DFT results

[rev-vdW-DF2 + harmonic transition-state theory] inward diffusion of H at the Si-terminated MnP-type RhSi(011) surface, axes b < a < c, 1.3 H atoms/nm², from its most stable site up to 2.15 Å deep to that 2.15 to 4.3 Å deep, no tunneling (remark: not checked against measurements): log₁₀ k (T = 200 °C, k in s⁻¹) = 7.5, log₁₀ k (T = 300 °C, k in s⁻¹) = 8.5, log₁₀ k (T = 400 °C, k in s⁻¹) = 9.2
[BEEF-vdW + harmonic transition-state theory on rescaled rev-vdW-DF2 geometries and vibrations] inward diffusion of H at the stepped Ir(211) surface, the most weakly bound atom of an adsorbed layer of 9.6 H atoms/nm² (7 per cell), with the others left on the surface, from its most stable site on the surface to that up to 2.15 Å deep, no tunneling (remark: not checked against measurements): log₁₀ k (T = 200 °C, k in s⁻¹) = -1.2, log₁₀ k (T = 300 °C, k in s⁻¹) = 1.3, log₁₀ k (T = 400 °C, k in s⁻¹) = 3.1
[transition-state theory on r2SCAN+rVV10] non-crystalline Zr₂Al₂O₇, reaction Al-O + H2O → Al-OH + H-O of one molecule with one Al-O bond, at one 1.81 Å bond of the attacked AlO5 unit, selected for low transition-state energy, the leaving O bound to 1 Al and 2 Zr at 101° and 125° from the bond (remark: not checked against measurements; a learned potential made the glass; other bonds change too; may be several orders of magnitude too high; the search is unsure in glasses with a metal; the attacked bond doesn't fully break; no tunnelling or back reaction): log₁₀ of the elementary-step rate constant in s⁻¹ once the molecule has reached the bond, at 25 °C = 11.9, lg r at 25 °C (reaction frequency r per bond in s⁻¹, gas uptake equilibrated at 1 bar) = 1.5
[transition-state theory on r2SCAN-D4//PBE0-D3(BJ) with Lindemann falloff] gas-phase reaction Al(C2H5)2(dmap) → AlH(C2H5)(dmap) + C2H4, dmap: 1-dimethylamino-2-propoxide (remark: the same calculation in ωB97M-V missed its lab check on main-group rates): log10 of the first-order rate constant in s⁻¹ at 300 °C under 100 Pa of N₂ = -4.3
[transition-state theory on ωB97M(2)//PBE0-D3(BJ) with Lindemann falloff] gas-phase reaction W(CH3)6 → W(CH2)(CH3)4 + CH4 (remark: the same calculation in ωB97M-V missed its lab check on main-group rates): log10 of the first-order rate constant in s⁻¹ at 300 °C under 100 Pa of N₂ = 1.2
[transition-state theory on r2SCAN+rVV10] amorphous HfSiO4, reaction Si-O + H2O → Si-OH + H-O of one molecule with one Si-O bond, at one 1.65 Å bond picked for a low transition state, with the attacked Si bonded to 4 O, and the leaving O to 1 Si and 2 Hf at angles of 102° and 127° to the bond (remark: not checked against measurements; a learned potential made the glass; other bonds change too; the search is unsure in glasses with a metal; the highest of 2 saddles; includes the molecule's move from another atom, where it may react more easily; rough, as the saddle's unstable mode wasn't resolved; the attacked bond doesn't fully break; a higher saddle may lie on the way; no tunnelling or back reaction): log₁₀ of the elementary-step rate constant in s⁻¹ once the molecule has reached the bond, at 400 °C = 10.3, log₁₀ of the elementary-step rate constant in s⁻¹ once the molecule has reached the bond, at 900 °C = 11.4
[r2SCAN+rVV10 + harmonic transition-state theory on rescaled rev-vdW-DF2 geometries and vibrations] outward migration of atomic oxygen at the silicon-terminated (011) surface of IrSi, axes b < a < c, 1.3 O atoms/nm², from its most stable site 2.15 to 4.3 Å deep to that up to 2.15 Å deep (remark: not checked against measurements; a whole plane shifted sideways, so it may depend on the slab's size): log₁₀ k (T = 200 °C, k in s⁻¹) = 7.0, log₁₀ k (T = 300 °C, k in s⁻¹) = 8.0, log₁₀ k (T = 400 °C, k in s⁻¹) = 8.7
[transition-state theory on r2SCAN+rVV10] hydrogenated amorphous silicon carbonitride (SiCN:H) with 39% H (modelled as Si36N22C28H54), reaction Si-N + H2 → Si-H + H-N of one molecule with one Si-N bond, at one 1.79 Å bond picked for a low transition state, with the attacked Si bonded to 1 N and 3 C, and the leaving N to 3 Si at angles of 106° and 115° to the bond (remark: not checked against measurements; the glass is a bond-switching model; other bonds change too; may be several orders of magnitude too high; the highest of 2 saddles; rough, as the saddle's unstable mode wasn't resolved; no tunnelling or back reaction): log₁₀ of the elementary-step rate constant in s⁻¹ once the molecule has reached the bond, at 25 °C = -22.7, lg r at 25 °C (reaction frequency r per bond in s⁻¹, gas uptake equilibrated at 1 bar) = -24.1
[transition-state theory on ωB97M-V//PBE0-D3(BJ) with Lindemann falloff] gas-phase reaction AlH2(CH3) → AlH + CH4 (remark: this method missed its lab check on main-group rates): log10 of the first-order rate constant in s⁻¹ at 300 °C under 100 Pa of N₂ = -15.4
[transition-state theory on PBE0-D3(BJ) with Lindemann falloff] gas-phase reaction Al(CH3CH(CH2)CH3)2(Me-amd) → Al(CH3CH(CH2)CH2)(Me-amd) + CH3CH(CH3)CH3, Me-amd: N,N'-dimethylacetamidinate (remark: the same calculation in ωB97M-V missed its lab check on main-group rates): log10 of the first-order rate constant in s⁻¹ at 300 °C under 100 Pa of N₂ = -8.3
[r2SCAN+rVV10 + harmonic transition-state theory on rescaled rev-vdW-DF2 geometries and vibrations] migration of the Cl atom deeper into NiSi₂ at its Si-terminated (111) surface, 2.0 Cl/nm², most stable site at depth ≤ 2.58 Å → most stable site at 2.58–5.16 Å depth (remark: not checked against measurements; a host atom moved far off its site; metastable, as a structure with a displaced host atom lies over 1 eV lower; a whole plane shifted sideways, so it may depend on the slab's size): log₁₀ k (T = 200 °C, k in s⁻¹) = -0.9, log₁₀ k (T = 300 °C, k in s⁻¹) = 1.5, log₁₀ k (T = 400 °C, k in s⁻¹) = 3.2
[RPBE + harmonic transition-state theory on rescaled rev-vdW-DF2 geometries and vibrations] inward diffusion of O at the Al-terminated Al3Ta(110) surface, 1.4 O atoms/nm², from its most stable site on the surface to that up to 2.15 Å deep (remark: not checked against measurements): log₁₀ k (T = 200 °C, k in s⁻¹) = -16.2, log₁₀ k (T = 300 °C, k in s⁻¹) = -11.1, log₁₀ k (T = 400 °C, k in s⁻¹) = -7.5
[transition-state theory on ωB97M-V//PBE0-D3(BJ) with Lindemann falloff] gas-phase reaction Hacac → CH3C(O)CHCCH2 + H2O, Hacac: acetylacetone (enol) (remark: this method missed its lab check on main-group rates): log10 of the first-order rate constant in s⁻¹ at 300 °C under 100 Pa of N₂ = -21.0
[transition-state theory on PBE0-D3(BJ) with Lindemann falloff] the gas-phase reaction Al(N(CH3)2)2(dmap) → AlH(N(CH3)2)(dmap) + CH3NCH2, dmap: 1-dimethylamino-2-propoxide (remark: the same calculation in ωB97M-V missed its lab check on main-group rates): log10 of the first-order rate constant in s⁻¹ at 300 °C under 100 Pa of N₂ = -6.4
[transition-state theory on CCSD(T)//PBE0-D3(BJ) with Lindemann falloff] gas-phase reaction AlH2Cl → AlH + HCl (remark: the same calculation in ωB97M-V missed its lab check on main-group rates): log10 of the first-order rate constant in s⁻¹ at 300 °C under 100 Pa of N₂ = -15.8
[transition-state theory on r2SCAN+rVV10] amorphous SiOCN with 11 at.% H (Si₄₀O₄₀N₁₈C₁₀H₁₄ model), reaction Si-N + HCl → Si-Cl + H-N of one molecule with one Si-N bond, for a single 1.69 Å bond selected for its low transition-state energy, attacked Si coordinated by 2 O and 2 N, leaving N by 1 H and 2 Si at 117° and 135° to that bond (remark: not checked against measurements; the glass is a bond-switching model; may be several orders of magnitude too high; the highest of 2 saddles; the attacked bond doesn't fully break; a higher saddle may lie on the way; no tunnelling or back reaction): log₁₀ of the elementary-step rate constant in s⁻¹ once the molecule has reached the bond, at 25 °C = -3.2, lg r at 25 °C (reaction frequency r per bond in s⁻¹, gas uptake equilibrated at 1 bar) = -3.2